DFT results

## a free-standing (101) film of 8 cation layers cut from polar orthorhombic (Pca21) HfO2, polar axis c, with 5 H2O taken up on each face per 36 Å² cell
r2SCAN+rVV10 results
remark: not checked against measurements
mean atoms-in-molecules (AIM) charge of H2O linked to 1 cation on the positively poled face: -0.01 e